At the DFT (r2SCAN) level, neutral V_Ti in Mg4TiMo3O12 (space group Cm) (Ti-rich regime) shows a defect formation energy of 13.8 eV.